DFT results

crystal & symmetry & theory & result \\
\hline
V$_{16}$Zr$_{7}$HfO$_{56}$ & R$\bar{3}$ & r2SCAN & density 2.97 g/cm3; energy relative to the most stable decomposition products 0 meV atom⁻¹; cohesive energy 6.40 eV per atom \\
TlY$_{4}$S$_{2}$ & Cmcm & r2SCAN+rVV10 & density 5.96 g/cm3; energy relative to the most stable decomposition products 3 meV atom⁻¹; cohesive energy 5.23 eV per atom; density of states at the Fermi level 0.60 per eV per atom \\